Calculated properties

Calculations on the reaction Si2H6* → SiH3SiH2* + H* on Si-terminated ZrSi2(021) (axes c < a < b) with rev-vdW-DF2 (remark: this method missed its lab check; a pose with a barely broken bond is lower) yield an ETS − EIS, with the adsorbed reactant as initial state of 0.08 eV.
Calculations on a freestanding 3.14-nm-thick (100)-oriented thin film of AlIr (Pm-3m, cubic) (21-layer slab, Al-terminated on both sides) with r2SCAN (remark: magnetic here, unlike the bulk, perhaps spuriously) yield a geometry-optimised interlayer separation (layers 1 and 2 from the top) of 1.482 Å, a geometry-optimised interlayer separation (layers 2 and 3 from the top) of 1.543 Å and a geometry-optimised interlayer separation (layers 3 and 4 from the top) of 1.524 Å.